Within r2SCAN, against HSE06's band edges, a chlorine interstitial in LuSc₂SbO₇ (Cmcm, No. 63) is found to have a donor energy level below the bottom of the conduction band of 3.51 eV, an acceptor level above the VBM of 1.76 eV and a depth of the defect's deepest level from the nearer band edge of 1.76 eV.
A copper interstitial in Y₃GaO₆ (Cmc2₁, No. 36) was studied in r2SCAN, against HSE06's band edges, where its donor energy level below the bottom of the conduction band equals 1.50 eV, its depth of the defect's deepest level from the nearer band edge equals 1.81 eV and its acceptor level above the VBM equals 3.95 eV.
A hydrogen interstitial in Ba₂AcZr₃AsO₈ (P4/nmm, No. 129) was studied in r2SCAN, against HSE06's band edges, where its donor energy level below the bottom of the conduction band equals 0.77 eV, its acceptor level above the VBM equals 1.13 eV, its depth of the defect's deepest level from the nearer band edge equals 0.77 eV and its defect formation energy of interstitial hydrogen in the +1 charge state for E_F at the top of the valence band equals 0.41 eV.
A hydrogen interstitial in Na₃SbO (P1, No. 1) was studied in r2SCAN, against HSE06's band edges, where its donor energy level below the bottom of the conduction band equals 1.07 eV, its acceptor level above the VBM equals 0.66 eV, its depth of the defect's deepest level from the nearer band edge equals 0.66 eV and its defect formation energy of interstitial hydrogen in the +1 charge state for E_F at the top of the valence band equals 0.53 eV.
A hydrogen interstitial in IrAsTe (P2₁3, No. 198) was studied in r2SCAN+rVV10, against HSE06's band edges, where its donor energy level below the bottom of the conduction band equals 0.08 eV, its acceptor level above the VBM equals 1.38 eV, its depth of the defect's deepest level from the nearer band edge equals 0.08 eV and its defect formation energy of interstitial hydrogen in the +1 charge state for E_F at the top of the valence band equals 0.66 eV.
Within r2SCAN, against HSE06's band edges, calcium on the lanthanum site in BaLa₂Ir₂H₁₂Te (C2/m, No. 12) is found to have a donor energy level below the bottom of the conduction band of 2.29 eV, a depth of the impurity acceptor level above the top of the valence band of 0.09 eV and a depth of the defect's deepest level from the nearer band edge of 0.09 eV.
Within r2SCAN, against HSE06's band edges, a hydrogen interstitial in copper zinc silicon sulfide (Cu₂ZnSiS₄) (Pc, No. 7) is found to have a donor energy level below the bottom of the conduction band of 1.75 eV, a depth of the defect's deepest level from the nearer band edge of 1.31 eV, an acceptor level above the VBM of 1.31 eV and a defect formation energy of interstitial hydrogen in the +1 charge state for E_F at the top of the valence band of 0.77 eV.
Interstitial Cu in CaBi2Ta2O9 (Cmc21) was studied in r2SCAN, against HSE06's band edges, where its donor energy level below the bottom of the conduction band equals 0.51 eV, its acceptor level above the VBM equals 3.74 eV and its depth of the defect's deepest level from the nearer band edge equals 1.79 eV.
A hydrogen interstitial in AuPO₃ (C2/c, No. 15) was studied in r2SCAN+rVV10, against HSE06's band edges, where its donor energy level below the bottom of the conduction band equals 2.25 eV, its acceptor level above the VBM equals 0.79 eV, its depth of the defect's deepest level from the nearer band edge equals 0.79 eV and its defect formation energy of interstitial hydrogen in the +1 charge state for E_F at the top of the valence band equals 0.83 eV.
Within r2SCAN, against HSE06's band edges, N on O's site in K2PbOTe (P-1) is found to have a donor energy level below the bottom of the conduction band of 2.49 eV, a depth of the impurity acceptor level above the top of the valence band of 1.31 eV and a depth of the defect's deepest level from the nearer band edge of 1.23 eV.
Nitrogen on the oxygen site in 3R-LaCuO₂ was studied in r2SCAN, against HSE06's band edges, where its donor energy level below the bottom of the conduction band equals 2.93 eV, its depth of the defect's deepest level from the nearer band edge equals 1.72 eV, its acceptor level above the VBM equals 1.72 eV, its classical capture barrier height in the configuration coordinate diagram equals 1.05 eV and its peak position of the acceptor luminescence band equals 1.56 eV.
A hydrogen interstitial in LiCuZnTe₂ (P4̄m2, No. 115) was studied in r2SCAN, against HSE06's band edges, where its donor energy level below the bottom of the conduction band equals 1.07 eV, its acceptor level above the VBM equals 0.67 eV, its depth of the defect's deepest level from the nearer band edge equals 0.67 eV and its defect formation energy of interstitial hydrogen in the +1 charge state for E_F at the top of the valence band equals 1.26 eV.
A hydrogen interstitial in chalcopyrite BeGeAs₂ was studied in r2SCAN, against HSE06's band edges, where its donor energy level below the bottom of the conduction band equals 0.34 eV, its acceptor level above the VBM equals 0.95 eV, its depth of the defect's deepest level from the nearer band edge equals 0.34 eV and its defect formation energy of interstitial hydrogen in the +1 charge state for E_F at the top of the valence band equals 1.48 eV.
Vanadium on the beryllium site in BeSi₂CN₂ (Cmc2₁, No. 36) was studied in r2SCAN, against HSE06's band edges, where its donor energy level below the bottom of the conduction band equals 1.61 eV, its acceptor level above the VBM equals 3.66 eV and its depth of the deepest vanadium defect level equals 1.61 eV.
Interstitial H in LiTaO2 (P63/mmc) was studied in r2SCAN+rVV10, against HSE06's band edges, where its donor energy level below the bottom of the conduction band equals 0.94 eV, its acceptor level above the VBM equals 1.76 eV and its depth of the defect's deepest level from the nearer band edge equals 0.94 eV.
A gold interstitial in BaBeO₂ (Cmce, No. 64) was studied in r2SCAN, against HSE06's band edges, where its donor energy level below the bottom of the conduction band equals 1.91 eV, its acceptor level above the VBM equals 3.62 eV and its depth of the defect's deepest level from the nearer band edge equals 1.91 eV.
Nickel on the copper site in Li₅CuS₃ (Imm2, No. 44) was studied in r2SCAN, against HSE06's band edges, where its donor energy level below the bottom of the conduction band equals 2.44 eV, its acceptor level above the VBM equals 2.54 eV, its depth of the defect's deepest level from the nearer band edge equals 1.02 eV, its peak position of the acceptor luminescence band equals 2.05 eV and its classical capture barrier height in the configuration coordinate diagram equals 2.71 eV.
Within r2SCAN+rVV10, against HSE06's band edges, a hydrogen interstitial in germanium disulfide (GeS₂) (P4₂/nmc, No. 137) is found to have a donor energy level below the bottom of the conduction band of 0.63 eV, a depth of the defect's deepest level from the nearer band edge of 0.63 eV and a defect formation energy of interstitial hydrogen in the +1 charge state for E_F at the top of the valence band of -0.02 eV.
Within r2SCAN, against HSE06's band edges, a hydrogen interstitial in bismuth copper oxysulfide (BiCuOS) (P4/nmm, No. 129) is found to have a donor energy level below the bottom of the conduction band of 0.28 eV, an acceptor level above the VBM of 1.15 eV, a depth of the defect's deepest level from the nearer band edge of 0.28 eV and a defect formation energy of interstitial hydrogen in the +1 charge state for E_F at the top of the valence band of 0.95 eV.
A hydrogen interstitial in BaAg₂Te₂ (Pnma, No. 62) was studied in r2SCAN, against HSE06's band edges, where its donor energy level below the bottom of the conduction band equals 0.88 eV, its acceptor level above the VBM equals 0.58 eV, its depth of the defect's deepest level from the nearer band edge equals 0.58 eV and its defect formation energy of interstitial hydrogen in the +1 charge state for E_F at the top of the valence band equals 1.36 eV.
Within r2SCAN, against HSE06's band edges, Cu on Al's site in ZnGaAlGeN4 (P21) is found to have a donor energy level below the bottom of the conduction band of 2.90 eV, an acceptor level above the VBM of 1.39 eV and a depth of the deepest copper defect level of 1.39 eV.
A hydrogen interstitial in AsSe₂ (C2, No. 5) was studied in r2SCAN+rVV10, against HSE06's band edges, where its donor energy level below the bottom of the conduction band equals 0.98 eV, its acceptor level above the VBM equals 0.79 eV, its depth of the defect's deepest level from the nearer band edge equals 0.79 eV and its defect formation energy of interstitial hydrogen in the +1 charge state for E_F at the top of the valence band equals 0.62 eV.
Within r2SCAN, against HSE06's band edges, a hydrogen interstitial in Cu₂BeSiTe₄ (Pc, No. 7) is found to have a donor energy level below the bottom of the conduction band of 0.96 eV, a depth of the defect's deepest level from the nearer band edge of 0.35 eV, an acceptor level above the VBM of 0.35 eV and a defect formation energy of interstitial hydrogen in the +1 charge state for E_F at the top of the valence band of 1.46 eV.
Carbon on the nitrogen site in wurtzite-derived zinc silicon nitride was studied in r2SCAN+rVV10, against HSE06's band edges, where its donor energy level below the bottom of the conduction band equals 4.09 eV, its acceptor level above the VBM equals 1.86 eV, its depth of the defect's deepest level from the nearer band edge equals 1.86 eV, its peak position of the acceptor luminescence band equals 2.44 eV and its classical capture barrier height in the configuration coordinate diagram equals 2.43 eV.
Within a hydrogen-like model (on r2SCAN's band mass), a hydrogen interstitial in calcium indate (CaIn₂O₄) (Fd3̄m, No. 227) (remark: a hydrogen-like estimate) is found to have a donor energy level below the bottom of the conduction band of 0.05 eV and a depth of the defect's deepest level from the nearer band edge of 0.05 eV.
Within r2SCAN, against HSE06's band edges, a hydrogen interstitial in Be₃SeS₂ (Cc, No. 9) is found to have a donor energy level below the bottom of the conduction band of 1.76 eV, an acceptor level above the VBM of 2.02 eV, a depth of the defect's deepest level from the nearer band edge of 1.76 eV and a defect formation energy of interstitial hydrogen in the +1 charge state for E_F at the top of the valence band of 0.76 eV.
Within r2SCAN, against HSE06's band edges, boron on the silicon site in CdSiN₂ (Pna2₁, No. 33) is found to have a donor energy level below the bottom of the conduction band of 2.25 eV, an acceptor level above the VBM of 0.85 eV and a depth of the defect's deepest level from the nearer band edge of 0.85 eV.
Within r2SCAN+rVV10, against HSE06's band edges, a hydrogen interstitial in Cd₂SbI (I4̄2d, No. 122) is found to have a donor energy level below the bottom of the conduction band of 0.43 eV, an acceptor level above the VBM of 1.02 eV, a depth of the defect's deepest level from the nearer band edge of 0.43 eV and a defect formation energy of interstitial hydrogen in the +1 charge state for E_F at the top of the valence band of 0.63 eV.
An oxygen vacancy in Ca₂Mg₂ThGe₃O₁₂ (I4₁/acd, No. 142) was studied in r2SCAN, against HSE06's band edges, where its donor energy level below the bottom of the conduction band equals 2.54 eV and its depth of the defect's deepest level from the nearer band edge equals 2.54 eV.
Interstitial Na in Be2GaPN4 (I-4) was studied in r2SCAN, against HSE06's band edges, where its donor energy level below the bottom of the conduction band equals 1.93 eV and its depth of the defect's deepest level from the nearer band edge equals 1.93 eV.
Mercury on the silver site in SrAgVO₄ (P2₁/c, No. 14) was studied in r2SCAN, against HSE06's band edges, where its donor energy level below the bottom of the conduction band equals 1.92 eV, its acceptor level above the VBM equals 2.19 eV and its depth of the defect's deepest level from the nearer band edge equals 1.92 eV.
Within r2SCAN, against HSE06's band edges, interstitial Ni in NdAlO3 (R-3c) (remark: 4f levels left out) is found to have a donor energy level below the bottom of the conduction band of 1.15 eV and a depth of the defect's deepest level from the nearer band edge of 2.67 eV.